At the HSE12s level, a (110)-oriented surface of L21 NbCo2Al (6.3 Å slab) shows a density of states within about 0.2 eV of the Fermi level of 0.537 states/eV per atom, a spin polarisation near the Fermi level of 28.78 % and a largest spin moment on one atom of 1.832 μB.
At the HSE level, the Cd(Ag) defect in Ag1 Pt1 Sr4 (P4/mmm) (sublattice concentration 1/4) (remark: doubtful: it includes the strain energy of another functional's geometry) shows a substitution energy of 0.24 eV.